Simulation summary

formula	symmetry	theory	ε″ (interband, 0.5 eV)	ε″ (interband, 0.75 eV)	ε″ (interband, 1 eV)	ε″ (interband, 1.25 eV)	ε″ (interband, 1.5 eV)	ε″ (interband, 2 eV)
ScGeO	P4/nmm, no. 129	DFT-r2SCAN	12	2.2	0.78	0.40	3.2	16
Ir<sub>2</sub>Ga	Cmc2<sub>1</sub>, no. 36	DFT-r2SCAN	35	57	37	38	41	33